{"compound": "normal Hf-O bond near the interface of a-HfO₂ on a-SiO₂", "system": "2.1 Å into the amorphous HfO2 from interface 1, total charge 0, reaction: among the atoms of Hf-O + NH3, a step that breaks Hf-O, Hf-O, Hf-O, Hf-O, Hf-O, Hf-O, Hf-O and N-H and forms Hf-O, Hf-N, Hf-O and O-H", "method": "HSE06", "remark": "one path at one site in one model; a more direct path may be much lower; an end point may not be fully relaxed; more than one step, with one saddle converged; not checked against measurements", "ΔE_TS vs. neutral site + NH₃(g) [eV]": 2.46}